## amorphous HfO2 with 6.7 OH per nm², N atom (bonded to 2 C and Ta; one of 4 alike) of intact adsorbed Ta(NMe2)5, coverage 0.84 per nm²
PBEsol ΔSCF on r2SCAN+rVV10 geometries results
remark: not checked against measurements; one small patch, and a learned potential made the glass; a bond of the surface opens
core-level N 1s binding-energy shift (relative to N bonded to 2 C and Ta in gaseous Ta(NMe2)5, a mean over 5 such atoms): -0.55 eV

## gallium(III) phosphide, substitutional Ir on the Ga site, lowest-energy structure taken separately for each charge
hybrid DFT (HSE06) results
remark: the spin is unsure; not checked against measurements
relaxation volume (charge 0): -5.4 Å³
slope of the formation energy with tensile biaxial strain in the (001) plane (charge 0, minimum over orientations): -47 meV/%
slope of the formation energy with tensile biaxial strain in the (001) plane (charge 0, maximum over orientations): 74 meV/%
slope of the formation energy with tensile strain under uniaxial stress along [110] (charge 0, minimum over orientations): -91 meV/%
slope of the formation energy with tensile strain under uniaxial stress along [110] (charge 0, maximum over orientations): 46 meV/%

## amorphous InGaZnO_x (In/Ga/Zn molar ratio 5/1/3), O atom (bonded to 2 In, 1 Ga and 1 Zn; to 1 In, 1 Ga and 1 Zn without the defect; 3.60 Å from the defect) at an O vacancy holding one H (charge -1; as H on metal; the missing O was bonded to 2 In and 2 Zn; nearest metals Zn at 1.7 Å, Zn at 2.0 Å, In at 2.3 Å, In at 2.4 Å and Ga at 3.5 Å)
LAK on r2SCAN geometries results
remark: such values missed their lab check; a learned potential made the glass; it may ionize in a larger cell; metals trap two of the electrons, and in HSE06 such forms are almost never as stable as charge +1; the sign means little, as η is near 1
quadrupole coupling C_Q of ¹⁷O: 3.03 MHz

## wurtzite AlN (P63mc), Zr on Al's site, charge 0, spin 1/2, about Cs symmetry, nucleus: Zr with 5 N at 2.06 to 2.74 Å, part of the defect and with the most spin
PBEsol on HSE06 geometries results
remark: hardly checked against measurements for such a metal; much of the isotropic part may be the PAW potential's error; the isotropic part is numerically unsure by about 3 MHz; the orbital term is left out, and may be large; the isotropic part lacks core polarization
isotropic ⁹¹Zr hyperfine coupling a: 58.6 MHz

## the reaction Ir(Me-amd)(CO)2* → Ir(Me-amd)(CO)* + CO* on Ir(111) precovered with 15.5 Zn per nm², 1.61 nm² cell, Me-amd: N,N'-dimethylacetamidinate
RPBE//rev-vdW-DF2 results
remark: the reactant is unbound in this method, so this means little
activation barrier from the adsorbed reactant: 1.26 eV

## gaseous GaMeF2, name: difluoro(methyl)gallium
binary-encounter-Bethe (BEB) theory on G0W0 levels//ωB97X-D3(BJ) results
remark: not checked against measurements
electron energy at the peak of the ionization cross section: 100 eV

## Ru(chd)(CO)3 adsorbed on Ru(10-15) precovered with 11.8 H per nm², 1.69 nm² cell, chd: 1,3-cyclohexadiene
rev-vdW-DF2 results
remark: an adsorbed state may be short-lived
net Bader charge on the adsorbate: -1.12 e
work function change on adsorption: -0.69 eV
highest harmonic wavenumber of the adsorbate: 3089 cm-1

## silicon, Pt interstitial, total magnetic moment 1 μB for q = +1 and 0 μB for q = 0
hybrid DFT (HSE06) results
remark: such energies were too low in their lab check
vertical emission energy if radiative (electron capture at charge +1): 1.00 eV
vertical photoionization energy (hole release from charge +1): 0.14 eV

## anatase (titania), substitutional vanadium on the Ti site, total magnetic moment 1 μB for q = 0 and 2 μB for q = -1
hybrid DFT (HSE06) results
remark: the host also self-traps holes; such barriers missed their lab check, and real ones can be far lower
Marcus capture barrier (hole capture at charge -1): 1.00 eV

## boron nitride (F-43m), substitutional Co on the B site, total magnetic moment 1 μB for q = +1 and 2 μB for q = 0
hybrid DFT (HSE06) results
remark: the carrier changes its orbital on the way; from an extrapolated curve; such barriers missed their lab check, and real ones can be far lower
classical capture barrier from the configuration-coordinate curves (hole capture at charge 0): 0.19 eV

## the reaction Sc(Me-amd)Cp2* → Sc(CH3NC(CH3)NCH2)Cp2* + H* on Al/Sc-terminated Al3Sc(111) precovered with 2.0 Me-amd per nm², 2.03 nm² cell, Me-amd: N,N'-dimethylacetamidinate
r2SCAN+rVV10//rev-vdW-DF2 results
remark: the same calculation in rev-vdW-DF2 missed its lab check on clean surfaces' barriers; it binds differently on the clean surface
energy of the transition state less that on the clean surface, both relative to the gas: 0.51 eV

## α-cristobalite SiO2(101) with 4.9 single silanols per nm², band of the O-H stretch of hydrogen-bonded OH bonded to Si (one mode per cell) at the reacting site before the step O-MoOCl3* + H → O-MoOCl2* + HCl (earlier: MoOCl4 binds at O-H and loses Cl as HCl), 1.6 nm² cell
r2SCAN+rVV10 results
remark: such values missed their lab check in r2SCAN+rVV10
harmonic wavenumber: 3671 cm-1
harmonic wavenumber with D in place of H: 2674 cm-1

## the second transition state in the aqueous oxidation of the Si-H bond of SiH2(CH3)-H (a cluster model of hydrogen-rich SiC or SiCO) by peracetic acid, 3 further explicit waters, etchant at 1 mol/L, multistep oxidation; at this point: H-O forms, Si-H breaks, O-O breaks and H transfer
B3LYP-D4/C-PCM results
Si-H distance (bond to the leaving group): 1.573 Å
magnitude of the imaginary frequency: 661 cm-1

## alpha-Al2O3 (R-3c), Ge on Al's site next to a vacancy of O, net spin 0 μB at charge +1 and 1 μB at charge 0
DD-r2SCAN results
remark: such barriers missed their lab check, and real ones can be far lower
classical capture barrier from the configuration-coordinate curves (electron capture at charge +1): 0.75 eV
Marcus capture barrier (electron capture at charge +1): 0.52 eV

## wurtzite ZnO with Li on 16.7% of the cation sites and Ga on 16.7% of the cation sites, stress-free, one quasi-random Zn32Li8Ga8O48 cell
hybrid DFT (HSE06) results
remark: not checked against measurements
static permittivity perpendicular to c (at fixed strain): 8.50
static permittivity along c (at fixed strain): 9.24

## magnesia, F–Sc complex (F_O–Sc_Mg), lowest-energy structure taken separately for each charge
DD-r2SCAN results
remark: the spin is unsure; not checked against measurements
transition level above valence band (+1/0): 7.74 eV
pressure coefficient of the transition level's height above the valence band (+1/0): 30 meV/GPa
pressure coefficient of the transition level's depth below the conduction band (+1/0): 35 meV/GPa